Computed values

low-density amorphous InGaZnO₄ (5.24 g/cm³), In atom (neighbours O at 2.01, 2.05, 2.18 and 2.28 Å; nearest metal Ga at 2.94 Å; 5.08 Å from the defect) at an O vacancy holding one H (charge 0; as H on metal; the missing O was bonded to 2 Ga and 1 Zn; nearest metals Ga at 1.7 Å, Zn at 2.0 Å, Ga at 2.3 Å, Zn at 3.0 Å and Zn at 3.4 Å) | r2SCAN (remark: not checked against measurements; a learned potential made the glass; it may ionize in a larger cell; this method's Ga and In couplings were 30 to 70% too small in two measured radicals; the isotropic part lacks core polarization; this form is never the stable one in HSE06) | isotropic ¹¹⁵In hyperfine coupling: 1495 MHz | principal ¹¹⁵In hyperfine value (smallest in size): 1429 MHz | principal ¹¹⁵In hyperfine value (middle in size): 1440 MHz | principal ¹¹⁵In hyperfine value (largest in size): 1616 MHz
amorphous multicomponent oxide with In, Ga and Zn cations in a mole ratio of 2:3:1, In atom (neighbours O at 2.08, 2.08, 2.11, 2.12 and 2.25 Å; nearest metal Ga at 3.17 Å; 4.44 Å from the defect) at an O vacancy with one H 3.4 Å away (charge 0; as H on metal; the missing O was bonded to 2 In and 2 Ga; the metals nearest to the vacant site are In at 2.2 Å, In at 2.3 Å, Zn at 2.4 Å, In at 2.7 Å and Ga at 3.2 Å) | HSE06 on r2SCAN geometries (remark: not checked against measurements; a learned potential made the glass; this method's Ga and In couplings were 30 to 70% too small in two measured radicals; the isotropic part lacks core polarization; this form is never the stable one in HSE06) | isotropic ¹¹⁵In hyperfine coupling: 117 MHz | principal ¹¹⁵In hyperfine value (smallest in size): 114 MHz | principal ¹¹⁵In hyperfine value (middle in size): 114 MHz | principal ¹¹⁵In hyperfine value (largest in size): 124 MHz
amorphous indium zinc oxide with an atomic In:Zn ratio of 5:1, In atom (neighbours O at 2.06, 2.09, 2.13, 2.15 and 2.42 Å; nearest metal In at 3.15 Å; 2.48 Å from the defect) at an O vacancy with one H 3.6 Å away (charge 0; as H on metal; the missing O was bonded to 4 In; the metals nearest to the vacant site are In at 2.0 Å, In at 2.2 Å, In at 2.4 Å, In at 2.5 Å and In at 3.5 Å) | r2SCAN (remark: not checked against measurements; a learned potential made the glass; it may ionize in a larger cell; this method's Ga and In couplings were 30 to 70% too small in two measured radicals; the isotropic part lacks core polarization; this form is never the stable one in HSE06) | isotropic ¹¹⁵In hyperfine coupling: 200 MHz | principal ¹¹⁵In hyperfine value (smallest in size): 198 MHz | principal ¹¹⁵In hyperfine value (middle in size): 199 MHz | principal ¹¹⁵In hyperfine value (largest in size): 204 MHz